r2SCAN+rVV10 predicts that AlCl3 on the (0001) surface of θ-TaN with a full NH layer in the positions of the next N (molecular adsorption, coverage 1.12 nm⁻²) (remark: an idealized termination; a bond of the surface opens) has a shortest bond from adsorbate Al to surface N of 1.85 Å, a shortest donor-H-to-acceptor distance in N-H···Cl hydrogen bonds from the surface of 2.33 Å and a largest change in Al-Cl bond length on adsorption of 0.115 Å. ωB97X-D3(BJ) gives gaseous Nb(NtBu)F2 (name: (tert-butylimido)difluoroniobium) a zero-point vibrational energy of 3.566 eV. PBEsol ΔSCF on r2SCAN+rVV10 geometries gives a C atom (in C4H15HfN2O3Si; bonded to 3 H and N; C-N 1.47 Å; one of 3 alike) of the adsorbed product of the step Hf-O-H* + SiH(NMe2)3 → Hf-O-SiH(NMe2)2* + HNMe2 (earlier: HfCl4 binds at O-H and loses Cl as HCl, then H2O replaces the grafted group's Cl with OH, releasing HCl (three times)) on SiO2(101) (α-cristobalite, single SiOH: 4.9 nm⁻²) (at a coverage of 0.61/nm²) (remark: not checked against measurements; the product may have lower forms) a C 1s XPS chemical shift vs. gas-phase SiH[N(CH3)2]3 (C bonded to 3 H and N) of 0.59 eV. rev-vdW-DF2 predicts that CO2 adsorbed on Al/Sc-terminated Al3Sc(111) (remark: this method missed its lab check on binding energies) has an adsorption Gibbs free energy ΔG_ads(T, p) at T = 200 °C and p = 10 Pa, harmonic approximation of -0.02 eV, an adsorption Gibbs free energy ΔG_ads(T, p) at T = 300 °C and p = 10 Pa, harmonic approximation of 0.24 eV and an adsorption Gibbs free energy ΔG_ads(T, p) at T = 400 °C and p = 10 Pa, harmonic approximation of 0.49 eV. r2SCAN+rVV10//rev-vdW-DF2 predicts that the PCH3 adsorbate on Cu(111) (remark: the same calculation in rev-vdW-DF2 missed its lab check) has an energy of formation from CH4(g), PH3(g) and H2(g) of -0.54 eV. DFT-r2SCAN gives an O atom (bonded to 2 In and 1 Ga; 3.27 Å from the defect) at interstitial H (charge +1; as a hydroxyl; nearest metals Ga at 2.4 Å, Ga at 2.6 Å, In at 2.7 Å, In at 2.8 Å and Ga at 2.9 Å) in amorphous InGaZnO4 generated with a cooling rate of 270 K/ps (remark: such values missed their lab check; a learned potential made the glass) a ¹⁷O QCC (C_Q) of 5.72 MHz and an electric field gradient asymmetry parameter of 0.86. PBEsol+SOC + Landauer transport gives the Σ75 (7-51)[11-2] symmetric tilt grain boundary in fcc Au (remark: the same calculation in r2SCAN missed its lab check; may include another fault beside the boundary; a lower structure may exist; may depend on the cell's size; the boundary is a wide layer; the boundary changed form in its last relaxation) a specific resistance (resistance × area) of 0.0986 fΩ m², an electron reflection coefficient R (mean) of 8.07 % and a G/A (Landauer) of 0.8189 ×10¹⁵ S/m². r2SCAN+rVV10 on rescaled PBEsol geometries gives adsorbed atomic S on the (111) surface of Ag (Fm-3m, No. 225) ((332) vicinal, no reconstruction, step B (close-packed, triangular microfacet), 13.2 Å terraces, 1 S/8.6 Å of step) (remark: not checked against measurements) a terrace-to-step segregation energy (lowest-energy site on each, positive for enrichment at steps) of 0.26 eV, a step energy change Δβ per unit length (S moved from terrace to step) of -30 meV/Å, a log₁₀(θ_step/θ_terrace) for the most favorable step and terrace sites in the dilute Boltzmann limit at 25 °C of 4.4, a log₁₀(θ_step/θ_terrace) for the most favorable step and terrace sites in the dilute Boltzmann limit at 200 °C of 2.8 and a log₁₀(θ_step/θ_terrace) for the most favorable step and terrace sites in the dilute Boltzmann limit at 400 °C of 1.9.